Relaxed structures from a DFT study of these cases:
- bis(2,4-dimethylpentadienyl)ruthenium adsorbed on bare Co(0001)
- the reaction Ru(dmpd)2 → Ru(dmpd)* + dmpd* (Ru(dmpd)2 = bis(2,4-dimethylpentadienyl)ruthenium) on bare Co(0001)
- the reaction Ru(dmpd)2 → C14H21Ru* + H* (by C-H scission; Ru(dmpd)2 = bis(2,4-dimethylpentadienyl)ruthenium) on bare Co(0001)

They can include metastable forms and reference structures, such as a clean host or a free molecule. Learned potentials proposed many of the starting structures, and made any amorphous part.

A slab (C14Co112H22Ru, net moment 200.6 μB), relaxed in r2SCAN+rVV10 with the first 56 atoms held:
149
Lattice="13.0347 0 0 -6.5174 11.2884 0 0 0 27.5" pbc="T T F"
Co 3.724 0.538 6
Co 10.242 0.538 6
Co -0.466 1.344 6
Co 6.052 1.344 6
Co 1.862 2.15 6
Co 8.38 2.15 6
Co 4.19 2.956 6
Co 10.707 2.956 6
Co 0 3.763 6
Co 6.517 3.763 6
Co 2.328 4.569 6
Co 8.845 4.569 6
Co -1.862 5.375 6
Co 4.655 5.375 6
Co 0.466 6.182 6
Co 6.983 6.182 6
Co -3.724 6.988 6
Co 2.793 6.988 6
Co -1.397 7.794 6
Co 5.121 7.794 6
Co 0.931 8.601 6
Co 7.448 8.601 6
Co -3.259 9.407 6
Co 3.259 9.407 6
Co -0.931 10.213 6
Co 5.586 10.213 6
Co -5.121 11.02 6
Co 1.397 11.02 6
Co 5.121 0.269 8.001
Co 11.638 0.269 8.001
Co 0.931 1.075 8.001
Co 7.448 1.075 8.001
Co 3.259 1.881 8.001
Co 9.776 1.881 8.001
Co -0.931 2.688 8.001
Co 5.586 2.688 8.001
Co 1.397 3.494 8.001
Co 7.914 3.494 8.001
Co 3.724 4.3 8.001
Co 10.242 4.3 8.001
Co -0.466 5.107 8.001
Co 6.052 5.107 8.001
Co 1.862 5.913 8.001
Co 8.38 5.913 8.001
Co -2.328 6.719 8.001
Co 4.19 6.719 8.001
Co 0 7.526 8.001
Co 6.517 7.526 8.001
Co -4.19 8.332 8.001
Co 2.328 8.332 8.001
Co -1.862 9.138 8.001
Co 4.655 9.138 8.001
Co 0.466 9.945 8.001
Co 6.983 9.945 8.001
Co -3.724 10.751 8.001
Co 2.793 10.751 8.001
Co -0.469 1.344 10.05
Co 6.054 1.347 10.044
Co 4.184 2.949 10.049
Co 6.511 3.771 10.049
Co -1.863 5.379 10.048
Co 3.257 9.404 10.046
Co -0.931 10.21 10.048
Co 3.713 0.525 10.05
Co 10.24 0.535 10.055
Co 1.856 2.147 10.052
Co 8.382 2.151 10.05
Co 10.703 2.954 10.055
Co -0.007 3.761 10.055
Co 2.318 4.571 10.055
Co 8.842 4.586 10.061
Co 4.645 5.382 10.07
Co 0.466 6.18 10.058
Co 6.994 6.18 10.101
Co -3.731 7.001 10.121
Co 2.799 6.985 10.068
Co -1.388 7.802 10.063
Co 5.128 7.781 10.065
Co 0.935 8.601 10.057
Co -3.267 9.389 10.095
Co 5.611 10.204 10.066
Co -5.127 11 10.093
Co 1.396 11.024 10.054
Co 7.464 8.595 10.15
Co 5.141 0.3 11.94
Co 7.913 3.49 11.949
Co 4.626 9.149 11.938
Co 11.626 0.28 11.962
Co 0.922 1.086 11.969
Co 7.457 1.081 11.98
Co 3.248 1.879 11.969
Co 9.775 1.891 11.986
Co -0.935 2.685 11.981
Co 5.58 2.685 11.969
Co 1.385 3.495 11.98
Co 3.676 4.274 11.966
Co 10.236 4.297 11.965
Co -0.465 5.088 11.976
Co 6.008 5.071 11.999
Co 1.867 5.911 12.01
Co -2.28 6.703 11.967
Co 0.019 7.528 12.004
Co 2.33 8.332 11.999
Co -1.831 9.148 11.999
Co 0.473 9.965 11.966
Co -3.726 10.766 12.012
Co 2.794 10.752 11.975
Co 8.4 5.932 12.069
Co 4.205 6.71 12.07
Co 6.498 7.497 12.064
Co 6.956 9.921 12.099
Co -4.16 8.313 12.229
H 1.41 7.249 13.009
C 5.574 6.396 13.539
H 5.909 5.319 13.726
C -3.057 9.49 13.692
H -1.931 9.595 13.792
H -5.558 10.451 13.901
H -3.432 10.5 13.975
H 7.578 4.792 14.108
H -2.031 6.885 14.168
H 4.029 8.584 14.369
C 6.875 9.772 14.538
Ru 7.394 7.592 14.577
H 5.838 10.092 14.61
C -3.453 8.471 14.699
C 8.057 5.475 14.804
H 9.107 5.232 14.945
C 5.299 6.908 14.859
C -2.346 7.492 15.027
H 3.201 7.212 15.067
C 4.122 7.8 15.129
H -1.454 8.041 15.351
H -2.634 6.802 15.816
C -4.308 8.731 15.814
C 7.462 9.38 15.782
C 7.376 5.909 15.982
C 6.083 6.509 15.982
H 4.174 8.265 16.113
H -4.021 8.296 16.768
H 5.757 6.897 16.944
H 5.656 9.6 16.934
C 6.736 9.618 17.075
H 9.15 5.847 17.212
C 8.067 5.799 17.316
H -6.039 10.615 17.443
H 7.834 4.819 17.744
H 7.012 8.897 17.846
H 7.743 6.559 18.027

A slab (C14Co112H22Ru, net moment 200.8 μB), relaxed in r2SCAN+rVV10 with the first 56 atoms held:
149
Lattice="13.0347 0 0 -6.5174 11.2884 0 0 0 27.5" pbc="T T F"
Co 3.724 0.537 6
Co 10.242 0.537 6
Co -0.466 1.344 6
Co 6.052 1.344 6
Co 1.862 2.15 6
Co 8.38 2.15 6
Co 4.19 2.957 6
Co 10.707 2.957 6
Co 0 3.763 6
Co 6.517 3.763 6
Co 2.328 4.569 6
Co 8.845 4.569 6
Co -1.862 5.375 6
Co 4.655 5.375 6
Co 0.465 6.182 6
Co 6.983 6.182 6
Co -3.724 6.988 6
Co 2.793 6.988 6
Co -1.397 7.794 6
Co 5.121 7.794 6
Co 0.931 8.601 6
Co 7.448 8.601 6
Co -3.259 9.407 6
Co 3.259 9.407 6
Co -0.931 10.213 6
Co 5.586 10.213 6
Co -5.121 11.02 6
Co 1.397 11.02 6
Co 5.121 0.269 8.001
Co 11.638 0.269 8.001
Co 0.931 1.075 8.001
Co 7.448 1.075 8.001
Co 3.259 1.881 8.001
Co 9.776 1.881 8.001
Co -0.931 2.688 8.001
Co 5.586 2.688 8.001
Co 1.397 3.494 8.001
Co 7.914 3.494 8.001
Co 3.724 4.3 8.001
Co 10.242 4.3 8.001
Co -0.465 5.107 8.001
Co 6.052 5.107 8.001
Co 1.862 5.913 8.001
Co 8.38 5.913 8.001
Co -2.328 6.719 8.001
Co 4.19 6.719 8.001
Co 0 7.526 8.001
Co 6.517 7.526 8.001
Co -4.19 8.332 8.001
Co 2.328 8.332 8.001
Co -1.862 9.138 8.001
Co 4.655 9.138 8.001
Co 0.466 9.945 8.001
Co 6.983 9.945 8.001
Co -3.724 10.751 8.001
Co 2.793 10.751 8.001
Co -0.448 1.36 10.045
Co 4.191 2.956 10.048
Co 8.848 4.566 10.041
Co -1.867 5.376 10.047
Co 5.595 10.195 10.03
Co 3.709 0.517 10.091
Co 10.233 0.534 10.093
Co 6.056 1.344 10.051
Co 1.852 2.152 10.058
Co 8.384 2.152 10.054
Co 10.718 2.941 10.062
Co -0.006 3.767 10.065
Co 6.518 3.765 10.054
Co 2.326 4.568 10.057
Co 4.651 5.376 10.058
Co 0.46 6.179 10.061
Co 6.974 6.18 10.059
Co -3.732 7.017 10.081
Co 2.79 6.987 10.055
Co -1.402 7.803 10.058
Co 5.124 7.79 10.07
Co 0.932 8.598 10.051
Co 7.46 8.587 10.084
Co -3.289 9.422 10.133
Co 3.261 9.413 10.059
Co -0.94 10.208 10.058
Co -5.113 11.01 10.117
Co 1.397 11.015 10.058
Co 11.736 0.251 11.942
Co 5.168 0.287 11.961
Co 7.472 1.078 11.974
Co 3.269 1.933 11.952
Co 9.752 1.913 12.048
Co -0.94 2.661 12.018
Co 5.595 2.701 11.974
Co 1.388 3.511 11.971
Co 7.902 3.504 11.972
Co 3.723 4.315 11.985
Co 10.249 4.293 11.961
Co -0.467 5.091 11.989
Co 6.04 5.103 11.978
Co 1.857 5.911 11.987
Co 8.388 5.877 11.952
Co -2.312 6.693 11.959
Co 4.18 6.728 11.982
Co 0.004 7.517 11.978
Co 6.502 7.493 12.023
Co 2.318 8.319 11.975
Co -1.854 9.119 12.015
Co 4.604 9.159 11.986
Co 0.457 9.923 11.959
Co 6.955 9.904 11.987
Co 0.977 1.073 12.051
Co 2.755 10.742 12.078
Co -4.184 8.302 12.167
Co -3.665 10.836 12.238
C 7.428 8.557 13.779
Ru 10.552 0.513 13.913
H 6.972 9.539 13.99
C 2.019 0.316 14.094
H 6.743 7.768 14.129
C -3.227 9.381 14.052
C -4.229 8.337 14.161
C -3.312 10.818 14.237
H -2.226 9.007 14.306
H 2.142 1.349 14.416
H -5.474 11.211 14.355
H -1.16 11.043 14.476
H 4.434 1.259 14.659
H 8.523 6.262 14.689
C 4.42 0.184 14.849
H 9.903 3.207 14.764
H -2.828 6.804 14.76
H 2.153 9.76 14.773
C -3.863 7.105 14.943
H -0.771 3.345 14.974
H 4.185 8.512 14.982
C 9.871 2.191 15.143
C 2.616 10.671 15.139
H 8.424 0.115 15.497
H 8.902 1.901 15.524
C 11.086 1.7 15.697
C 3.91 10.514 15.71
H 0.183 2.078 15.762
C -0.763 2.62 15.792
C 4.476 9.127 15.839
H 4.397 0.03 15.936
H 5.564 9.13 15.915
C 11.282 0.325 16.017
H -3.97 7.31 16.017
H 12.287 0.059 16.335
H -0.809 3.182 16.731
H 4.07 8.648 16.735

A slab (C14Co112H22Ru, net moment 200.8 μB), relaxed in r2SCAN+rVV10 with the first 56 atoms held:
149
Lattice="13.0347 0 0 -6.5174 11.2884 0 0 0 27.5" pbc="T T F"
Co 3.724 0.538 6
Co 10.242 0.538 6
Co -0.466 1.344 6
Co 6.052 1.344 6
Co 1.862 2.15 6
Co 8.38 2.15 6
Co 4.19 2.956 6
Co 10.707 2.956 6
Co 0 3.763 6
Co 6.517 3.763 6
Co 2.328 4.569 6
Co 8.845 4.569 6
Co -1.862 5.375 6
Co 4.655 5.375 6
Co 0.466 6.182 6
Co 6.983 6.182 6
Co -3.724 6.988 6
Co 2.793 6.988 6
Co -1.397 7.794 6
Co 5.121 7.794 6
Co 0.931 8.601 6
Co 7.448 8.601 6
Co -3.259 9.407 6
Co 3.259 9.407 6
Co -0.931 10.213 6
Co 5.586 10.213 6
Co -5.121 11.02 6
Co 1.397 11.02 6
Co 5.121 0.269 8.001
Co 11.638 0.269 8.001
Co 0.931 1.075 8.001
Co 7.448 1.075 8.001
Co 3.259 1.881 8.001
Co 9.776 1.881 8.001
Co -0.931 2.688 8.001
Co 5.586 2.688 8.001
Co 1.397 3.494 8.001
Co 7.914 3.494 8.001
Co 3.724 4.3 8.001
Co 10.242 4.3 8.001
Co -0.466 5.107 8.001
Co 6.052 5.107 8.001
Co 1.862 5.913 8.001
Co 8.38 5.913 8.001
Co -2.328 6.719 8.001
Co 4.19 6.719 8.001
Co 0 7.526 8.001
Co 6.517 7.526 8.001
Co -4.19 8.332 8.001
Co 2.328 8.332 8.001
Co -1.862 9.138 8.001
Co 4.655 9.138 8.001
Co 0.466 9.945 8.001
Co 6.983 9.945 8.001
Co -3.724 10.751 8.001
Co 2.793 10.751 8.001
Co -0.449 1.36 10.045
Co 4.191 2.956 10.048
Co 8.848 4.566 10.041
Co -1.867 5.376 10.047
Co 5.595 10.195 10.03
Co 3.709 0.517 10.091
Co 10.234 0.534 10.094
Co 6.056 1.344 10.051
Co 1.853 2.152 10.058
Co 8.384 2.152 10.054
Co 10.719 2.941 10.061
Co -0.006 3.767 10.065
Co 6.518 3.765 10.054
Co 2.326 4.568 10.056
Co 4.651 5.376 10.058
Co 0.46 6.179 10.061
Co 6.974 6.18 10.059
Co -3.732 7.016 10.081
Co 2.79 6.986 10.055
Co -1.402 7.803 10.058
Co 5.124 7.79 10.07
Co 0.932 8.598 10.05
Co 7.46 8.587 10.083
Co -3.289 9.422 10.133
Co 3.261 9.413 10.059
Co -0.94 10.208 10.058
Co -5.113 11.011 10.116
Co 1.398 11.015 10.058
Co 11.737 0.25 11.943
Co 5.168 0.287 11.961
Co 7.473 1.077 11.975
Co 3.27 1.933 11.952
Co 9.752 1.914 12.046
Co -0.94 2.661 12.018
Co 5.595 2.701 11.975
Co 1.388 3.51 11.971
Co 7.902 3.504 11.972
Co 3.723 4.314 11.985
Co 10.249 4.293 11.961
Co -0.467 5.091 11.989
Co 6.04 5.103 11.978
Co 1.857 5.911 11.986
Co 8.388 5.877 11.952
Co -2.312 6.693 11.959
Co 4.18 6.727 11.981
Co 0.004 7.517 11.978
Co 6.502 7.493 12.023
Co 2.318 8.318 11.974
Co -1.854 9.12 12.015
Co 4.604 9.159 11.986
Co 0.457 9.923 11.958
Co 6.955 9.904 11.985
Co 0.978 1.073 12.051
Co 2.756 10.742 12.078
Co -4.184 8.301 12.166
Co -3.666 10.836 12.239
C 7.428 8.555 13.779
Ru 10.552 0.519 13.913
H 6.973 9.537 13.991
C 2.02 0.313 14.095
H 6.743 7.766 14.128
C -3.226 9.378 14.053
C -4.229 8.335 14.161
C -3.31 10.815 14.237
H -2.226 9.004 14.305
H 2.142 1.345 14.418
H -5.473 11.207 14.354
H -1.159 11.042 14.476
H 4.434 1.258 14.652
H 8.535 6.251 14.654
C 4.421 0.184 14.848
H 9.909 3.215 14.763
H -2.824 6.811 14.773
H 2.147 9.774 14.779
C -3.866 7.097 14.936
H -0.765 3.349 14.973
H 4.178 8.519 14.984
C 9.875 2.199 15.143
C 2.615 10.682 15.145
H 8.427 0.128 15.507
H 8.906 1.913 15.525
C 11.089 1.707 15.697
C 3.91 10.521 15.712
H 0.187 2.082 15.761
C -0.758 2.625 15.791
C 4.473 9.133 15.84
H 4.398 0.036 15.935
H 5.561 9.134 15.912
C 11.285 0.331 16.017
H -4.005 7.28 16.01
H 12.289 0.064 16.334
H -0.804 3.187 16.73
H 4.069 8.656 16.738

A slab (C14Co112H22Ru, net moment 200.9 μB), relaxed in r2SCAN+rVV10 with the first 56 atoms held:
149
Lattice="13.0347 0 0 -6.5174 11.2884 0 0 0 27.5" pbc="T T F"
Co 3.724 0.537 6
Co 10.242 0.537 6
Co -0.466 1.344 6
Co 6.052 1.344 6
Co 1.862 2.15 6
Co 8.38 2.15 6
Co 4.19 2.957 6
Co 10.707 2.957 6
Co 0 3.763 6
Co 6.517 3.763 6
Co 2.328 4.569 6
Co 8.845 4.569 6
Co -1.862 5.375 6
Co 4.655 5.375 6
Co 0.465 6.182 6
Co 6.983 6.182 6
Co -3.724 6.988 6
Co 2.793 6.988 6
Co -1.397 7.794 6
Co 5.121 7.794 6
Co 0.931 8.601 6
Co 7.448 8.601 6
Co -3.259 9.407 6
Co 3.259 9.407 6
Co -0.931 10.213 6
Co 5.586 10.213 6
Co -5.121 11.02 6
Co 1.397 11.02 6
Co 5.121 0.269 8.001
Co 11.638 0.269 8.001
Co 0.931 1.075 8.001
Co 7.448 1.075 8.001
Co 3.259 1.881 8.001
Co 9.776 1.881 8.001
Co -0.931 2.688 8.001
Co 5.586 2.688 8.001
Co 1.397 3.494 8.001
Co 7.914 3.494 8.001
Co 3.724 4.3 8.001
Co 10.242 4.3 8.001
Co -0.465 5.107 8.001
Co 6.052 5.107 8.001
Co 1.862 5.913 8.001
Co 8.38 5.913 8.001
Co -2.328 6.719 8.001
Co 4.19 6.719 8.001
Co 0 7.526 8.001
Co 6.517 7.526 8.001
Co -4.19 8.332 8.001
Co 2.328 8.332 8.001
Co -1.862 9.138 8.001
Co 4.655 9.138 8.001
Co 0.466 9.945 8.001
Co 6.983 9.945 8.001
Co -3.724 10.751 8.001
Co 2.793 10.751 8.001
Co 6.049 1.336 10.043
Co 8.387 2.139 10.039
Co 6.514 3.762 10.034
Co 0.464 6.181 10.048
Co 6.993 6.176 10.043
Co 5.119 7.796 10.049
Co 0.926 8.595 10.043
Co 1.402 11.011 10.046
Co 3.71 0.531 10.096
Co 10.249 0.536 10.055
Co -0.457 1.34 10.051
Co 1.866 2.154 10.06
Co 4.178 2.95 10.055
Co 10.708 2.966 10.055
Co -0.008 3.767 10.05
Co 2.325 4.573 10.054
Co 8.853 4.563 10.058
Co -1.874 5.402 10.113
Co 4.651 5.377 10.051
Co -3.714 7.004 10.132
Co 2.794 6.99 10.055
Co -1.429 7.782 10.109
Co 7.458 8.598 10.055
Co -3.26 9.417 10.142
Co 3.261 9.408 10.058
Co -0.944 10.21 10.07
Co 5.594 10.215 10.05
Co -5.087 11.019 10.094
Co 5.6 2.718 11.94
Co 7.892 3.442 11.938
Co 6.492 7.506 11.937
Co 0.487 9.949 11.949
Co 5.138 0.309 11.984
Co 11.634 0.271 11.981
Co 0.916 1.079 11.972
Co 7.458 1.066 11.957
Co 3.242 1.909 12.028
Co 9.784 1.874 11.971
Co -0.932 2.689 11.968
Co 1.395 3.503 11.969
Co 3.718 4.309 11.971
Co 10.256 4.294 12.022
Co -0.436 5.111 11.978
Co 6.038 5.107 11.962
Co 8.368 5.849 11.98
Co 1.873 5.917 11.977
Co 4.184 6.721 11.982
Co 0.011 7.509 11.958
Co 2.337 8.33 11.973
Co 4.651 9.143 11.978
Co 6.971 9.962 11.954
Co 2.804 10.751 11.982
Co -4.266 8.363 12.08
Co -1.815 9.105 12.063
Co -3.68 10.753 12.226
Co -2.391 6.729 12.301
C 3.81 0.722 13.717
C 9.715 5.446 13.713
H 7.674 7.182 13.828
H 3.489 1.782 13.921
H 10.035 4.377 13.888
H -0.616 10.349 13.88
H 4.889 0.717 13.967
H 8.634 5.475 13.963
H 1.288 1.042 14.27
H -0.792 5.068 14.27
Ru -2.995 8.774 14.344
C 7.947 8.041 14.456
C -0.898 9.481 14.486
C -2.54 6.318 14.617
H 7.114 8.736 14.551
H -0.079 8.767 14.555
C -3.462 11.115 14.639
C 1.657 0.306 14.994
C -1.152 5.824 14.979
H -0.409 6.621 15.005
H -5.593 10.79 15.036
C -3.151 7.076 15.671
C -4.383 7.784 15.677
C -1.598 9.712 15.714
C -2.826 10.424 15.724
H 1.675 0.802 15.972
H -1.175 5.349 15.968
H -2.598 7.102 16.606
H -3.379 10.39 16.659
H -0.534 8.213 16.84
H 7.578 9.246 16.845
C 8.108 8.302 16.977
C -1.058 9.156 17
H 7.384 7.58 17.366
H -0.329 9.863 17.407
H -4.151 8.431 17.733
H -1.834 9.011 17.753
